First-principles data

- LaMgSi [I4/mmm, tetragonal]: r²SCAN+rVV10 crystal elongation from the Wulff construction 1, flatness of the Wulff polyhedron 1.41, Wulff area fraction of the main facet family 35 %, average surface energy of the equilibrium crystal shape 0.97 J m-2, formation energy at a particle size of 5 nm -0.377 eV per atom, degree of sphericity of the equilibrium crystal habit 0.87